formula; space group; system; functional; remark; result
monoclinic HfO2; P21/c; lead atom occupying a hafnium lattice site, net spin moment: 1 μB for charge -1, 0 μB for charge -2; HSE; "one charge is never the lowest (negative U); the host also self-traps holes; such energies were too low in their lab check"; "Eem for hole capture at q = -2 (vertical, if radiative) 2.07 eV; vertical absorption energy for exciting a valence band electron to the defect at charge -1 4.15 eV"
a-Al2O3 (7.2 OH/nm²); -; "reaction O-H* + Ru(tmm)(CO)3 → O-Ru(CO)3(tmm·H)* (Ru(tmm)(CO)3 = tricarbonyl(trimethylenemethane)ruthenium) at a full inhibitor layer of acetic acid (bound by AcOH + OH* → C2H3O2* + H2O; 5.4 per nm²), less one molecule per cell,, 1.11 nm² slab cell, gas phase at 10 Pa"; transition-state theory on optB88-vdW//r2SCAN+rVV10; "not checked against measurements; one patch of a glass that a learned potential made; the reference layer relaxed to a lower form; the slab has a lower form; with estimated vibrations"; decadic logarithm of the rate coefficient in s⁻¹ for reaction out of the adsorbed state at 250 °C -4.6
gaseous AsMe2(SMe); -; name: (methanethiolato)dimethylarsine; CCSD(T)//ωB97X-D3(BJ); "not checked against measurements; the ion is at best metastable"; "adiabatic electron affinity (AEA) -0.19 eV; VDE of the anion 0.93 eV"
tBuNH2 adsorbed on bare Ge(100), with buckled dimers (p(2×2)); -; coverage 0.78 × 10¹⁴ cm⁻², molecular state; HSE06-D3//r2SCAN+rVV10; the same calculation in r2SCAN+rVV10 missed its lab check; electronic adsorption energy ΔE_ads, exothermic negative -1.59 eV